Simulation summary

PtY6S5(0 1 0) (space group C2/m), top layer Y2S2, then Y2PtS by r²SCAN → mean in-plane tensile surface stress 0.1 N/m
YNiGaGe2 (space group Cmmm), (131) surface, ending in NiGaGe2 over 2 Y by r²SCAN → mean in-plane tensile surface stress 0.1 N/m
BiNd(1 0 0) (space group Fm-3m), top layer BiNd, then BiNd by r²SCAN+rVV10 → mean in-plane tensile surface stress 0.9 N/m
β-MoSi2(10-10) (space group P6_222), top layer half a plane of Mo, then 2 Si by r²SCAN → mean in-plane tensile surface stress 2.2 N/m
BaIrZnGa2 (space group P4/mmm), (101) surface, ending in half a plane of ZnGa over BaIrGa by r²SCAN → mean in-plane tensile surface stress 0.6 N/m
BaBi3 (space group Pm-3m), (110) surface, ending in half a plane of Bi over BaBi by r²SCAN+rVV10 → mean in-plane tensile surface stress 0.1 N/m
L21 AlTiZr2(1 1 1), top layer half a plane of Ti, then Zr by r²SCAN → mean in-plane tensile surface stress 1.9 N/m
Ba2VS4 (space group P21/m), (001) surface, ending in Ba over S by r²SCAN+rVV10 → mean in-plane tensile surface stress 0.6 N/m